First-principles data

With AM05, we obtain for the neutral point defect Vac_W (site 3 of 3) in W3MoO8 (Cm) (36-atom host supercell) a density of states within about 0.4 eV of the Fermi energy of 0.167 states/eV per atom.

Calculations on NbAl2 (P2/m) with GGA-PBEsol yield a density of states within about 0.4 eV of the Fermi energy of 0.423 states/eV per atom.

Calculations on NbSi4C5 (R3m) with BEEF-vdW yield a density of states within about 0.4 eV of the Fermi energy of 0.232 states/eV per atom.

Calculations on the neutral point defect C_i in Ti3B2 (P4/mbm) (30-atom host supercell) with r2SCAN+rVV10 yield a density of states within about 0.4 eV of the Fermi energy of 0.816 states/eV per atom.

Calculations on the neutral point defect N_i in Pd12NiSn3 (P4/mmm) (32-atom host supercell) with r2SCAN+rVV10 yield a density of states within about 0.4 eV of the Fermi energy of 0.631 states/eV per atom.

Calculations on La4IrSe2S (P2/m) with r²SCAN yield a density of states within about 0.4 eV of the Fermi energy of 0.658 states/eV per atom.

With GGA-PBEsol, we obtain for the neutral point defect O_i in Ba2CuWO6 (I4/mmm) (30-atom host supercell) a density of states within about 0.4 eV of the Fermi energy of 0.174 states/eV per atom, a spin polarization ratio near the Fermi energy of -58.71 %, a net μ_spin per cell of 2.998 μ_B and a max. atomic spin moment m_s of 0.745 μ_B.

Calculations on the point defect Pb_Al in TaIrAl2 (P4/mmm) (1 of 16 replaced) with SCAN yield a density of states within about 0.4 eV of the Fermi energy of 0.260 states/eV per atom.

With r²SCAN, we obtain for Hf substituting for Ta (site 5 of 5) in Ta5Nb3W8 (Cmm2) (6.67% Hf) a density of states within about 0.4 eV of the Fermi energy of 0.773 states/eV per atom.

Calculations on L12 TiPd3 with PBEsol+SOC yield a density of states within about 0.4 eV of the Fermi energy of 0.833 states/eV per atom.

Calculations on Nb substituting for Ti in A15 Ti3Ir (Pm-3n) (1 in 24) with r²SCAN yield a density of states within about 0.4 eV of the Fermi energy of 1.179 states/eV per atom.

With HISS, we obtain for HfNb2Si2C5 (Cm) (remark: doubtful: the cell isn't fully relaxed) a density of states within about 0.4 eV of the Fermi energy of 0.224 states/eV per atom.